Computed values

1. gas-phase BCl3(OH2) fragmentation yielding BCl3 and H2O: r2SCAN-D4//ωB97X-D3(BJ) (remark: not checked against measurements) 0 K bond dissociation energy 0.21 eV
2. O3 on O-precovered Ir(111) (9.7 O/nm²), periodic surface cell of 1.03 square nanometres: rev-vdW-DF2 (remark: this method missed its lab check on clean surfaces; the layer rearranges into a higher form than its reference, and a lower one may exist; it may split as it lands; the search may have missed a lower arrangement of the layer) adsorption energy ΔE_ads (exothermic negative) -1.59 eV
3. NH2/H-terminated Si(100)-(2×1) (one of each per dimer, all NH2 on the same side of the dimer row), reacted MoO2Cl2 (split into Cl2MoO (on N) and O (on Si)), surface coverage 0.85 nm⁻²: r2SCAN on r2SCAN+rVV10 geometries (remark: other products may be lower) E_vac(with adsorbate) − E_vac(without adsorbate) 1.57 eV
4. amorphous InGaZnO4 of low density (5.24 g/cm³), In atom (neighbours O at 2.06, 2.16, 2.18, 2.19, 2.24 and 2.28 Å; nearest metal Zn at 3.01 Å; 4.04 Å from the defect) at an O vacancy (charge +1; the missing O was bonded to 1 Ga and 2 Zn; nearest metals Ga at 1.5 Å, Zn at 1.8 Å, Zn at 2.1 Å, Zn at 3.4 Å and Ga at 3.6 Å): LAK on r2SCAN geometries (remark: a learned potential made the glass; this form is never the stable one in HSE06) integrated s spin density within the atom's PAW sphere 0.003 electrons, p-projected spin density integrated over the atomic PAW sphere 0.002 electrons, nd↑ − nd↓ in the atom's PAW sphere 0.001 electrons
5. gas-phase dissociative ionization e⁻ + GeMe(NMe2) → Ge(NMe2) + CH3⁺ + 2 e⁻: PBE0-D3(BJ)//ωB97X-D3(BJ) (remark: not checked against measurements) thermochemical threshold Eth(0 K) 12.63 eV
6. free-standing (010) slab of monoclinic (P21/c) ZrO2 with 6 cation layers, NH groups replacing surface oxygen one for one, 1 per 27 Å² on each face: r2SCAN+rVV10 (remark: not checked against measurements) average Bader charge on the cations of cation plane 1, counting inwards from the surface (mean of the two sides) 2.59 e, average Bader charge on the cations of cation plane 2, counting inwards from the surface (mean of the two sides) 2.66 e, average Bader charge on the cations of cation plane 3, counting inwards from the surface (mean of the two sides) 2.67 e
7. c-indium(III) oxide, titanium on the indium site (TiIn), In site with C2 symmetry, charge state +1, free-carrier scattering neglected, defect concentration 1 × 10²⁰ cm⁻³: HSE06 (partly with r2SCAN force constants) + T-matrix and Boltzmann transport (remark: the same calculation in r2SCAN missed its lab check on dopants that give free carriers; the defect's scattering is probably a little low) κL (300 K, defect IFC perturbation only) 12.2 W/m-K
8. gas-phase reaction Ta(NtBu)H(NEtMe)2 → Ta(NtBu)(NEtMe) + HNEtMe: r2SCAN-D4//PBE0-D3(BJ) (remark: not checked against measurements; the saddle lies below the separated products) one-step enthalpic barrier at 298 K 237.2 kJ/mol
9. clean anatase TiO2(101), surface Ti atom (bonded to 5 O, and to Cl of the adsorbate; 0.7 Å below the adsorbate-free surface's top heavy atom) beside intact adsorbed MoO2Cl2, surface coverage 0.86 nm⁻²: r2SCAN+rVV10 (remark: partly dissociated, with a bond stretched by over 18%) smallest bond length d(Ti–O) 1.87 Å, d_max(Ti–O) 2.06 Å, length of the Ti-Cl bond to the adsorbed species 2.46 Å
10. the reaction MoBr4* → MoBr3* + Br* on Si-terminated tetragonal MoSi2(112): harmonic transition-state theory on r2SCAN+rVV10//rev-vdW-DF2 (remark: the same calculation in rev-vdW-DF2 missed its lab check on barriers; it probably has a faster way to split) lg(k_fwd/s⁻¹) at 200 °C 12.2, lg(k_fwd/s⁻¹) at 300 °C 12.2, lg(k_fwd/s⁻¹) at 400 °C 12.3, log10 kb (s⁻¹ per site, unit coverages) at 300 °C -5.8, log10 of the fraction of gas-phase collisions with the surface that lead to reaction at 300 °C 0.0
11. Ru (P63/mmc), Ir on Ru's site at the I2 stacking fault on (0001): r2SCAN (remark: not checked against measurements) ΔE_seg (site adjacent to the fault plane, nearest position, negative = segregation favored) -0.113 eV
12. substitutional oxygen impurity on a host site 0.7 Å below the stepped (211) face of rhodium, O displaced from the lattice site after relaxation: BEEF-vdW on rescaled rev-vdW-DF2 geometries (remark: the same calculation in rev-vdW-DF2 missed its lab check on pure metals; metastable, as the impurity lies lower away from the site) reaction energy for substituting O for Rh, consuming H2O(g) and releasing H2(g) and Rh(s) 1.74 eV, E_segr from a like site at 4.5 Å depth to this site (negative if exothermic) -1.87 eV
13. (-111)-oriented monoclinic HfO2 after surface hydroxylation (2.3 × 10¹⁴ terminal and 2.3 × 10¹⁴ bridging OH groups/cm²), Al atom (bonded to 2 C and Cl, and to O of the surface) of intact adsorbed AlMe2Cl, surface coverage 0.76 nm⁻²: r2SCAN ΔSCF on r2SCAN+rVV10 geometries (remark: its lab check passed, but had no case like this; its calibration, in a metal, may not carry over) Al 2p3/2 core-level binding energy (CLBE, from the surface's pre-adsorption vacuum level, aligned to one measured peak) 78.14 eV
14. (110) surface of molybdenum with a 2×1 superstructure of oxygen in threefold hollows at half-monolayer coverage, C atom (bonded to 3 H and C) of intact adsorbed RuCpEt(CO)2, surface coverage 0.89 nm⁻²: RPBE ΔSCF on r2SCAN+rVV10 geometries (remark: its lab check passed, but had no case like this) C 1s core-level binding energy (CLBE, Fermi-level reference, aligned to one measured peak) 284.36 eV
15. surface reaction ScCl3(ads) + AlCl2(ads) → AlCl3(ads) + ScCl2(ads) on Al/Sc-terminated Al3Sc(111): harmonic transition-state theory on RPBE//rev-vdW-DF2 (remark: the barrier may be too low, as DFT didn't follow the whole path) log10 of the forward rate constant in s⁻¹ at 200 °C, per site at unit coverages 3.5, log10 of the forward rate constant in s⁻¹ at 300 °C, per site at unit coverages 5.2, log10 of the forward rate constant in s⁻¹ at 400 °C, per site at unit coverages 6.3, log10 kb (s⁻¹ per site, unit coverages) at 300 °C 13.1
16. NbCp(CO)3 adsorbed on Si-terminated NbSi2(10-12): rev-vdW-DF2 (remark: the surface itself rearranges) d(Nb_ads–Si_surf), shortest 2.70 Å, shortest Nb(adsorbate)–Nb(surface) bond length 3.30 Å, d(C_ads–Nb_surf), shortest 2.07 Å, d(C_ads–Si_surf), shortest 2.34 Å, d(O_ads–Nb_surf), shortest 2.22 Å, longest Nb-C bond length in the adsorbate 2.75 Å
17. the gas-phase dissociative ionization e⁻ + SbFCl → SbF⁺ + Cl + 2 e⁻: CCSD(T)//ωB97X-D3(BJ) (remark: not checked against measurements) thermochemical threshold Eth(0 K) 11.86 eV
18. amorphous Si3N4 with 4.3 NH2 and 4.3 NH per nm², reaction NH2* + toluidine → C7H8N* + NH3 (toluidine = p-toluidine), 1.16 nm² cell, gas at 10 Pa: transition-state theory on optB88-vdW//r2SCAN+rVV10 (remark: r2SCAN+rVV10 missed its lab check on sticking probabilities; crowded by its periodic images; its edge-sharing tetrahedra may be unusually reactive; one patch of a glass that a learned potential made; the slab has a lower form; with estimated vibrations) log10 of the surface reaction rate constant relative to the adsorbed state, k in s⁻¹, T = 250 °C -4.5
19. Cu(acac)2 adsorbed on Al-terminated θ-CuAl2(001) precovered with 1.6 acac per nm², 1.83 nm² cell, acac: acetylacetonate: optB88-vdW//rev-vdW-DF2 (remark: the same calculation in rev-vdW-DF2 missed its lab check on clean surfaces; the surface itself rearranges; the layer rearranges into a higher form than its reference, and a lower one may exist; it may split as it lands; a bond is so stretched that an adsorbate may be little more than its pieces) E_ads − E_ads(clean surface), positive if weaker 0.19 eV
20. rutile TiO2 with 2 La for Ti and 1 O vacancy in 16 formula units, lowest arrangement found, stress-free, space group P1, the ideal rutile cell's axes a ≤ b, single domain at 0 K and fixed strain: r2SCAN+rVV10 with PBEsol's Born charges and ε∞ (remark: this method missed its lab check; the rutile cell is partly reconstructed; the rutile cell can't hold a distortion that may lower it; undoped rutile TiO2 comes out much too soft) differential permittivity along c averaged over fields from −1 to +1 MV/cm 76.0, ΔPc at 1 MV/cm (E ∥ c, stiffer sense) 6.58 μC cm⁻², Wst at 1 MV/cm (along c, stiffer sense) 3.35 J/cm³, dielectric polarization induced by a c-axis bias of 1 MV/cm of the softer polarity 6.70 μC cm⁻², stored energy density W at E = 1 MV/cm (E ∥ c, softer sense) 3.42 J/cm³
21. aqueous conversion of [Ti(C6H4O2)(OH)3(H2O)]⁻ (distorted octahedral, singlet, ligand bound by 2 phenolic O) to [Ti(C6H4O2)(OH)3]⁻ (trigonal bipyramidal, singlet, ligand bound by 2 phenolic O), balanced by liquid water; ligand, in any protonation state: catecholate: r2SCAN-D4/SMD//B3LYP-D4 with no outer waters (remark: not checked against measurements) standard Gibbs free energy change at 25 °C -4.0 kJ/mol
22. CuBi intermetallic (Pmma), DFT-r2SCAN optimised structure, b0 < a0 < c0: LAK + Boltzmann transport with a constant mean free path (remark: the same calculation in r2SCAN missed its lab check; without dispersion, so weakly bound layers or chains may lie too far apart; so anisotropic that a polycrystal's value can lie far from the mean) 295 K Hall concentration (unsigned, from the mean Hall coefficient) 7.70 ×10²² cm⁻³, Hall mobility μH at 295 K per nanometer of mean free path 0.413 cm²/(V s)
23. WC (P-6m2), Ag migration by the vacancy mechanism, on C's site, paired with a vacancy of C: RPBE on r2SCAN geometries (remark: not checked against measurements; the host rearranges differently round the pair and the lone vacancy) binding energy of the solute–vacancy pair (positive values mean binding) 0.70 eV
24. near-interfacial nitrogen vacancy in the Si2N2O/Si(001) system, d = 0.7 Å from interface 2 into a-Si2N2O, local coordination 3 × Si: HISS (remark: one site in one model; a metastable level in HSE06; the defect moves or rebonds away from this site; the same calculation in HSE06 missed its lab check) energy of the 0/-1 charge transition level above the valence-band maximum of silicon 1.37 eV
25. OH-terminated α-cristobalite SiO2(101) bearing 4.9 single Si–OH groups per square nanometer, C atom (in C2H6AlO3; bonded to 3 H and Al) of the adsorbed product of the step O-AlMe2* + O3 → O-AlMe(CH2-OOOH)* (earlier: AlMe3 monomer binds at O-H and loses Me as CH4), surface coverage 0.61 nm⁻²: HSE06 ΔSCF on r2SCAN+rVV10 geometries (remark: not checked against measurements; the product may have lower forms) C 1s binding energy shift relative to C bonded to 3 H and Al in gas-phase trimethylaluminum -0.06 eV
26. SiHCl2* dissociation to SiHCl* + Cl* on the CoSi2(110) surface exposing both Co and Si: optB88-vdW//rev-vdW-DF2 (remark: the same calculation in rev-vdW-DF2 missed its lab check) energy barrier for the surface reaction from the adsorbed initial state 0.28 eV
27. CH2C(C)NH2 adsorbed on Mo/N-terminated β-Mo2N(001): r2SCAN+rVV10//rev-vdW-DF2 (remark: the same calculation in rev-vdW-DF2 missed its lab check; the program warned about an electronic state) energy of formation from CH4(g), NH3(g) and H2(g) 2.10 eV
28. gas-phase reaction PtCl2(tmeda) → PtCl(tmeda) + Cl, tmeda: tetramethylethylenediamine: a collision-limit estimate on r2SCAN-D4//PBE0-D3(BJ) (remark: not checked against measurements) log₁₀ of the upper-bound high-pressure-limit rate coefficient in s⁻¹ at 200 °C -25.3, log₁₀ of the upper-bound high-pressure-limit rate coefficient in s⁻¹ at 300 °C -17.8, log₁₀ of the upper-bound high-pressure-limit rate coefficient in s⁻¹ at 400 °C -12.5
29. encounter complex of AlH(CH3)2 and SiH2 preceding the gas-phase insertion that yields AlH(SiH2CH3)(CH3), multiplicity: singlet: ωB97X-D3(BJ) ΔS with respect to the free reactants at 298 K and 1 bar -159.1 J/(mol K), internuclear distance R(Al–H) of the additional bond between the two reactant fragments 1.80 Å, Mayer bond order for the additional inter-reactant Al-H bond 0.37, internuclear distance R(H–Si) of the additional bond between the two reactant fragments 1.62 Å, Mayer bond order for the additional inter-reactant H-Si bond 0.58, q_Hirshfeld (first reactant fragment) 0.09 e
30. Br-loss channel forming TaClBr⁻ in DEA to gaseous TaClBr2: CCSD(T)//ωB97X-D3(BJ) (remark: not checked against measurements; a ground state's spin is unsure) thermochemical threshold Eth(0 K) 2.36 eV
31. cubic diamond (carbon), substitutional copper (CuC), charge state -1, 2 unpaired electrons, free-carrier scattering neglected, defect concentration 1 × 10²⁰ cm⁻³: HSE06 (partly with r2SCAN force constants) + T-matrix and Boltzmann transport (remark: the same calculation in r2SCAN missed its lab check on dopants that give free carriers; leaves out scattering by the defect's spin or reorientation; rough, as its spin state depends on the k-points) mode-averaged phonon-defect scattering rate at 4 THz with only the interatomic force constants (IFCs) perturbed 2.0 ns⁻¹, mode-averaged phonon-defect scattering rate at 6 THz with only the interatomic force constants (IFCs) perturbed 15 ns⁻¹, mode-averaged phonon-defect scattering rate at 8 THz with only the interatomic force constants (IFCs) perturbed 84 ns⁻¹, mode-averaged phonon-defect scattering rate at 12 THz with only the interatomic force constants (IFCs) perturbed 280 ns⁻¹, mode-averaged phonon-defect scattering rate at 16 THz with only the interatomic force constants (IFCs) perturbed 200 ns⁻¹, mode-averaged phonon-defect scattering rate at 24 THz with only the interatomic force constants (IFCs) perturbed 110 ns⁻¹
32. gas-phase reaction Si(NMe2)3(NEtMe) → SiH(NMe2)3 + MeN=CHMe: transition-state theory on ωB97M(2)//PBE0-D3(BJ) (remark: not checked against measurements) lg(k∞/s⁻¹) at T = 200 °C -22.1, lg(k∞/s⁻¹) at T = 300 °C -15.9, lg(k∞/s⁻¹) at T = 400 °C -11.6